Computed values

Within r2SCAN, FLaO3Se (No. 2) is found to have a principal EFG component Vzz at the La site of -2.65 ×10²¹ V/m², a η of the EFG at La of 0.60, an abs(CQ) for La of 13.2 MHz, a highest La NQR frequency of 2.73 MHz, a principal EFG component Vzz at the Se site of -35.7 ×10²¹ V/m² and a η of the EFG at Se of 0.16.

Within r2SCAN, AgPd12Y3 (No. 123) is found to have a mean Y Bader volume of 13.1 Å^3, a mean Pd Bader volume of 17.8 Å^3 and a mean Ag Bader volume of 15.4 Å^3.

Within r2SCAN+rVV10, RbSrSbS4 (P21/m) is found to have a V/N of 29.7 Å³/atom.

Within r2SCAN+rVV10, AuSb2Y5 (No. 62) is found to have a heat of formation of -0.99 eV atom⁻¹.

Br6CeRb2 (No. 14) was studied in r2SCAN+rVV10, where its computed VBM–CBM gap equals 1.54 eV.

AlRu3Sc2 (No. 65) was studied in r2SCAN, where its real part ε1 of the complex permittivity for 633 nm light equals -0.23 and its Im(ε) at 633 nm equals 7.6.

InPt2Se3 (No. 164) was studied in r2SCAN, where its imaginary part of the interband dielectric function at 3 eV equals 16 and its imaginary part of the interband dielectric function at 5 eV equals 7.4.

CrCsCuSe2Te (No. 11) was studied in r2SCAN+rVV10, where its DOS(EF) (with SOC) equals 0.27 per eV per atom.

NASICON O12P3Ti2 was studied in r2SCAN, where its magnetic moment per atom equals 0.06 μB/atom.

Y2GeAt2 (R-3m) was studied in r2SCAN+rVV10, where its V/N equals 33.9 Å³/atom.

Within HSE06, C12H12CuN2O6 (No. 9) is found to have a max. abs. magnetic moment per Cu atom (within atomic spheres) of 0.74 μ_B.

CoMgZn11 (No. 12) was studied in r2SCAN, where its log-log slope of magnetic moment versus volume equals 8.18 and its inverse volume compressibility equals 90.1 GPa.